First-principles data

KNaAu2S2 (Amm2)
functional: r²SCAN
E_form: -0.81 eV atom⁻¹

Mo2B (P-31m)
functional: PET-MAD-S 1.6 (machine-learned potential)
GH: 140.1 GPa
Young's modulus (Voigt–Reuss–Hill average): 354.2 GPa
elastic tensor component C11: 385.0 GPa
elastic tensor component C12: 147.8 GPa
elastic tensor component C13: 188.1 GPa
elastic tensor component C33: 457.2 GPa

Rb3CsSe2 (P-4m2, No. 115)
functional: HSE06
average volume per atom: 45.5 Å³ per atom

Cd3Zn2Se2Te3 (Imm2)
functional: PET-OMat-S (machine-learned potential)
GH: 16.81 GPa
Young's modulus (Voigt–Reuss–Hill average): 44.36 GPa
Hill-averaged Poisson ratio: 0.320
aggregate compressional wave velocity VP: 3.418 km s⁻¹
polycrystalline transverse sound velocity: 1.760 km s⁻¹
Debye temperature from elastic wave velocities: 187.0 K

KH4WNS4 (I-4)
functional: PET-MAD-S 1.6+D3(BJ) (machine-learned potential)
E_form: -0.68 eV atom⁻¹

InGa2P2As (I-4m2), at 2 GPa
functional: r²SCAN
average volume per atom: 22.3 Å³ per atom

Ag3BiS4 (I-42m)
functional: MS1
E_form: 0.01 eV atom⁻¹

Mn2Ge (P63/mmc, No. 194), +1% (0001) biaxial strain
functional: r²SCAN
average volume per atom: 14.0 Å³ per atom

GaAl2LuN4 (Pmm2, No. 25)
functional: r2SCANh
calculated band gap Eg: 3.38 eV

LaAg4Ba (F-43m, No. 216)
functional: PET-OMat-S (machine-learned potential)
compression modulus: 45 GPa

Ta4Mo3 (I4/mmm)
functional: r²SCAN
remark: without LO-TO splitting
highest optical phonon frequency at Γ: 242 cm-1

MoTa5N6 (P-62m, No. 189)
functional: BEEF-vdW
E_form: -0.93 eV atom⁻¹

Na3TaSe4 (I-42m)
functional: r2SCAN+D3(BJ)-ATM
E_form: -1.12 eV atom⁻¹

GaAlTe2 (P4/mmm, No. 123)
functional: LDA
DOS near EF (about ±0.4 eV): 0.350 states/eV per atom
Γ-point frequency of the computational cell's topmost phonon branch: 158.5 cm-1

GaCu4Sc (Cmmm, No. 65)
functional: r2SCAN+SOC
calculated band gap Eg: 0.00 eV

NbRh2Al3 (P4/mmm), +1% biaxial strain in the (001) plane
functional: HSE06
DOS near EF (about ±0.2 eV): 0.332 states/eV per atom
elastic strain energy: 2.760 meV atom⁻¹
⟨σ∥⟩ (tension positive): 3.156 GPa

PtNa2I6 (R-3, No. 148), under uniaxial strain of -1.5% in the [11-20] direction
functional: PET-OMat-S+D3(BJ) (machine-learned potential)
remark: without LO-TO splitting
highest optical phonon frequency at Γ: 174 cm-1

AuZr2Sc2 (I4/mmm, No. 139)
functional: TM
DOS near EF (about ±0.2 eV): 1.254 states/eV per atom

Zr3BN (R32, No. 155)
functional: LDA
remark: doubtful: it includes the strain energy of another functional's geometry
E_form: -1.20 eV atom⁻¹

Co5TiS6 (P-31m, No. 162)
functional: r²SCAN
remark: doubtful: the cell and its end members may not have kept one structure
ΔE_mix vs. P63/mmc TiS and P63/mmc CoS: 23.24 meV atom⁻¹

ZnCd2SeTe2 (I-4m2, No. 119), strained +1.2% in shear between [001] and [100]
functional: r²SCAN
lowest zone-center optical phonon frequency (negative if imaginary): 40.63 cm-1

ZnAu2SiTe4 (I-4, No. 82)
functional: r²SCAN
remark: without LO-TO splitting
highest optical phonon frequency at Γ: 325 cm-1

YNiP2 (I-4m2)
functional: HSE06
remark: without LO-TO splitting
highest optical phonon frequency at Γ: 401 cm-1

Zn3InAu2 (P-4m2, No. 115)
functional: GGA-PBEsol
E_form: -0.13 eV atom⁻¹